Simulation summary

Q: What does r2SCAN meta-GGA give for the C40 niobium digermanide (11-21) surface (outermost layer NbGe2, subsurface NbGe2 and NbGe2)?
A: The tensile surface stress averaged over directions is 1.2 N/m.

Task: estimate the r²SCAN+rVV10 with HSE06 band edges result for Cr on Zn's site in Zn3BeTe4 (P-43m) (in the growth that favours it most).
Answer: formation energy with Fermi level in mid gap 0.92 eV

Q: What does HSE06 hybrid DFT give for phosphorus incorporated on the sulfur sublattice (PS) in InSiS3 (C2/m) (Wyck. 4i, x/a = 0.31, y/b = 0, z/c = 0.11)?
A: The transition level above valence band (+3/+1) is 0.18 eV, the transition level below conduction band (+3/+1) is 2.11 eV, the transition level above valence band (+1/-1) is 0.99 eV and the transition level below conduction band (+1/-1) is 1.30 eV.

Q: What does r²SCAN+rVV10 with HSE06 band edges give for nickel incorporated on the tungsten sublattice (NiW) in WMoSe4 (P-6m2) (remark: further charges may be stable)?
A: The unpaired electrons (charge +1) is 1, the unpaired electrons (charge 0) is 0.00 and the unpaired electrons (charge -1) is 1.

Q: What does r²SCAN+rVV10 with HSE06 band edges give for nitrogen incorporated on the selenium sublattice (NSe) in AgMg2InSe4 (I-42m) (remark: further charges may be stable)?
A: The zero phonon line (electron capture at charge 0) is 1.57 eV, the relaxation energy (electron capture at charge 0) is 0.29 eV, the mean phonon energy (electron capture at charge 0) is 37 meV, the lower bound on the Huang Rhys factor (electron capture at charge 0) is 7.9, the classical barrier to nonradiative capture (electron capture at charge 0) is 1.37 eV and the emission peak if radiative (electron capture at charge 0) is 1.27 eV.

Task: estimate the r²SCAN+rVV10 with HSE06 band edges result for a missing aluminum atom (VAl) in chalcopyrite silver aluminum telluride.
Answer: zero phonon line (electron capture at charge -1) 1.24 eV, relaxation energy (electron capture at charge -1) 0.09 eV, emission peak if radiative (electron capture at charge -1) 1.15 eV and emission width at 300 K (electron capture at charge -1) 0.16 eV

Task: estimate the r²SCAN with HSE06 band edges result for Al2GeO4F2 (Pnma) (remark: only lower bounds).
Answer: p type limit above valence band 1.32 eV and n type limit below conduction band 1.55 eV

Q: What does DD-RSH-CAM give for a missing oxygen atom (VO) in Y2Hf2O5Se2 (I4/mmm) (at (x, y, z) = (0, 0.5, 0.1), Wyckoff 8g) (remark: further charges may be stable)?
A: The transition level above valence band (+2/+1) is 1.22 eV, the transition level below conduction band (+2/+1) is 2.39 eV, the transition level above valence band (+1/0) is 1.79 eV and the transition level below conduction band (+1/0) is 1.83 eV.